Computed values

When La2Ni9Zn intermetallic in No. 65 is calculated with DFT-r2SCAN, the per-atom electron population of the occupied La(5d) states is 2.6, the E_F-referenced center of mass of the occupied La 5d partial DOS is -2.86 eV, the per-atom electron population of the occupied La(4f) states is 0.3, the E_F-referenced center of mass of the occupied La 4f partial DOS is -1.80 eV, the per-atom electron population of the occupied Ni(3d) states is 8.9 and the E_F-referenced center of mass of the occupied Ni 3d partial DOS is -1.78 eV. When K4PaTa3O12 in Im-3m is calculated with DFT-r2SCAN, the per-atom electron population of the occupied K(3p) states is 6.0, the band center ε_3p − E_VBM of occupied K states is -11.40 eV, the per-atom electron population of the occupied Pa(6d) states is 1.7, the band center ε_6d − E_VBM of occupied Pa states is -3.42 eV, the per-atom electron population of the occupied Pa(5f) states is 1.5 and the band center ε_5f − E_VBM of occupied Pa states is -2.14 eV. When wurtzite ZnSe in No. 186 is calculated with DFT-r2SCAN, the per-atom electron population of the occupied Zn(3d) states is 10, the band center ε_3d − E_VBM of occupied Zn states is -6.43 eV, the per-atom electron population of the occupied Se(4p) states is 5.2 and the band center ε_4p − E_VBM of occupied Se states is -2.50 eV. When Y2Au6Al3 intermetallic in No. 167 is calculated with DFT-r2SCAN, the per-atom electron population of the occupied Y(4d) states is 2.0, the E_F-referenced center of mass of the occupied Y 4d partial DOS is -2.66 eV, the per-atom electron population of the occupied Au(5d) states is 9.6, the E_F-referenced center of mass of the occupied Au 5d partial DOS is -5.28 eV, the per-atom electron population of the occupied Al(3p) states is 2.6 and the E_F-referenced center of mass of the occupied Al 3p partial DOS is -3.86 eV. We ran DFT-r2SCAN on CsBe4B3O9 in No. 62 and found that its per-atom electron population of the occupied Cs(5p) states is 5.9, its band center ε_5p − E_VBM of occupied Cs states is -5.91 eV, its per-atom electron population of the occupied B(2p) states is 1.1, its band center ε_2p − E_VBM of occupied B states is -4.45 eV, its per-atom electron population of the occupied O(2p) states is 5.0 and its band center ε_2p − E_VBM of occupied O states is -2.93 eV. When Pd8CuBi2 intermetallic in No. 12 is calculated with DFT-r2SCAN, the per-atom electron population of the occupied Pd(4d) states is 9.4, the E_F-referenced center of mass of the occupied Pd 4d partial DOS is -2.64 eV, the per-atom electron population of the occupied Cu(3d) states is 9.8, the E_F-referenced center of mass of the occupied Cu 3d partial DOS is -2.34 eV, the per-atom electron population of the occupied Bi(6s) states is 1.7 and the E_F-referenced center of mass of the occupied Bi 6s partial DOS is -11.55 eV. When La2O2Te in No. 194 is calculated with DFT-r2SCAN, the per-atom electron population of the occupied Te(5s) states is 1.7, the band center ε_5s − E_VBM of occupied Te states is -10.18 eV, the per-atom electron population of the occupied Te(5p) states is 4.6 and the band center ε_5p − E_VBM of occupied Te states is -1.70 eV. When LaB2C2 in No. 127 is calculated with DFT-r2SCAN, the per-atom electron population of the occupied La(5d) states is 1.7, the E_F-referenced center of mass of the occupied La 5d partial DOS is -4.00 eV, the per-atom electron population of the occupied La(4f) states is 0.2, the E_F-referenced center of mass of the occupied La 4f partial DOS is -2.59 eV, the per-atom electron population of the occupied B(2p) states is 2.2 and the per-atom electron population of the occupied C(2p) states is 3.3. When thallium lanthanum chloride (TlLaCl4) in No. 62 is calculated with r2SCAN+rVV10, the per-atom electron population of the occupied Cl(3p) states is 5.4 and the band center ε_3p − E_VBM of occupied Cl states is -2.31 eV. We ran DFT-r2SCAN on yttrium rhodium indium silicide (Y3Rh9In3Si2) in No. 189 and found that its per-atom electron population of the occupied In(5p) states is 2.1, its E_F-referenced center of mass of the occupied In 5p partial DOS is -2.99 eV, its per-atom electron population of the occupied Si(3p) states is 2.6 and its E_F-referenced center of mass of the occupied Si 3p partial DOS is -4.24 eV. We ran DFT-r2SCAN on Y3PdCu2 in Cmmm and found that its per-atom electron population of the occupied Y(4d) states is 2.2, its E_F-referenced center of mass of the occupied Y 4d partial DOS is -2.10 eV, its per-atom electron population of the occupied Pd(4d) states is 9.3, its E_F-referenced center of mass of the occupied Pd 4d partial DOS is -3.43 eV, its per-atom electron population of the occupied Cu(3d) states is 9.7 and its E_F-referenced center of mass of the occupied Cu 3d partial DOS is -3.14 eV. We ran DFT-r2SCAN on Y2Ag in Cmcm and found that its per-atom electron population of the occupied Y(4d) states is 2.1, its E_F-referenced center of mass of the occupied Y 4d partial DOS is -1.20 eV, its per-atom electron population of the occupied Ag(4d) states is 9.7 and its E_F-referenced center of mass of the occupied Ag 4d partial DOS is -5.14 eV. We ran DFT-r2SCAN on hafnium zirconium nitride (Hf3Zr6N) in No. 36 and found that its per-atom electron population of the occupied Hf(5d) states is 2.9, its E_F-referenced center of mass of the occupied Hf 5d partial DOS is -1.53 eV, its per-atom electron population of the occupied Zr(4d) states is 3.0, its E_F-referenced center of mass of the occupied Zr 4d partial DOS is -1.50 eV, its per-atom electron population of the occupied N(2p) states is 4.1 and its E_F-referenced center of mass of the occupied N 2p partial DOS is -5.04 eV. We ran DFT-r2SCAN on LaIrIn in P-62m and found that its per-atom electron population of the occupied La(5d) states is 2.2, its E_F-referenced center of mass of the occupied La 5d partial DOS is -2.57 eV, its per-atom electron population of the occupied La(4f) states is 0.2, its E_F-referenced center of mass of the occupied La 4f partial DOS is -1.72 eV, its per-atom electron population of the occupied Ir(5d) states is 8.1 and its E_F-referenced center of mass of the occupied Ir 5d partial DOS is -2.20 eV. When gold tin germanide (Au3Sn2Ge2) in No. 12 is calculated with DFT-r2SCAN, the per-atom electron population of the occupied Ge(4s) states is 1.6, the E_F-referenced center of mass of the occupied Ge 4s partial DOS is -8.45 eV, the per-atom electron population of the occupied Ge(4p) states is 2.8 and the E_F-referenced center of mass of the occupied Ge 4p partial DOS is -3.68 eV. When Ho3Se4O12F in No. 186 is calculated with DFT-r2SCAN, the per-atom electron population of the occupied F(2p) states is 5.6 and the band center ε_2p − E_VBM of occupied F states is -3.87 eV. We ran DFT-r2SCAN on double perovskite TmSr2SbO6 and found that its per-atom electron population of the occupied O(2p) states is 5.1 and its band center ε_2p − E_VBM of occupied O states is -1.55 eV. When indium tin fluoride (InSnF5) in No. 71 is calculated with DFT-r2SCAN, the per-atom electron population of the occupied In(5s) states is 0.4, the band center ε_5s − E_VBM of occupied In states is -6.67 eV, the per-atom electron population of the occupied In(5p) states is 0.6, the band center ε_5p − E_VBM of occupied In states is -4.83 eV, the per-atom electron population of the occupied Sn(5s) states is 1.9 and the band center ε_5s − E_VBM of occupied Sn states is -3.33 eV. We ran r2SCAN+rVV10 on potassium barium cerium sulfide (K2BaCeS4) in No. 74 and found that its per-atom electron population of the occupied K(3p) states is 6.0, its band center ε_3p − E_VBM of occupied K states is -12.80 eV, its per-atom electron population of the occupied Ba(5p) states is 6.0, its band center ε_5p − E_VBM of occupied Ba states is -11.41 eV, its per-atom electron population of the occupied Ce(5d) states is 2.1 and its per-atom electron population of the occupied Ce(4f) states is 1.0. We ran r2SCAN+rVV10 on C5H11Cl2NO2PtS in No. 1 and found that its per-atom electron population of the occupied N(2p) states is 3.9, its band center ε_2p − E_VBM of occupied N states is -6.67 eV, its per-atom electron population of the occupied H(1s) states is 0.6, its band center ε_1s − E_VBM of occupied H states is -6.00 eV, its per-atom electron population of the occupied Pt(5d) states is 8.6 and its band center ε_5d − E_VBM of occupied Pt states is -1.64 eV. When Y2AsP in P4/mmm is calculated with DFT-r2SCAN, the per-atom electron population of the occupied Y(4d) states is 1.9, the per-atom electron population of the occupied As(4s) states is 1.5, the E_F-referenced center of mass of the occupied As 4s partial DOS is -10.38 eV, the per-atom electron population of the occupied As(4p) states is 4.0, the E_F-referenced center of mass of the occupied As 4p partial DOS is -2.27 eV and the per-atom electron population of the occupied P(3p) states is 4.0. When KNaTeBr6 in P312 is calculated with r2SCAN+rVV10, the per-atom electron population of the occupied K(3p) states is 6.0, the band center ε_3p − E_VBM of occupied K states is -12.09 eV, the per-atom electron population of the occupied Te(5s) states is 2.0, the band center ε_5s − E_VBM of occupied Te states is -10.64 eV, the per-atom electron population of the occupied Te(5p) states is 2.8 and the per-atom electron population of the occupied Br(4p) states is 5.5. We ran r2SCAN+rVV10 on platinum gold telluride (PtAuTe4) in No. 12 and found that its per-atom electron population of the occupied Pt(5d) states is 8.8, its E_F-referenced center of mass of the occupied Pt 5d partial DOS is -4.19 eV, its per-atom electron population of the occupied Au(5d) states is 9.5, its E_F-referenced center of mass of the occupied Au 5d partial DOS is -5.03 eV, its per-atom electron population of the occupied Te(5s) states is 1.9 and its E_F-referenced center of mass of the occupied Te 5s partial DOS is -11.84 eV. When potassium magnesium iridium oxide (K3MgIr2O9) in No. 194 is calculated with DFT-r2SCAN, the per-atom electron population of the occupied K(3p) states is 6.0, the E_F-referenced center of mass of the occupied K 3p partial DOS is -12.06 eV, the per-atom electron population of the occupied Ir(5d) states is 6.0, the E_F-referenced center of mass of the occupied Ir 5d partial DOS is -5.42 eV, the per-atom electron population of the occupied O(2p) states is 4.9 and the E_F-referenced center of mass of the occupied O 2p partial DOS is -3.17 eV.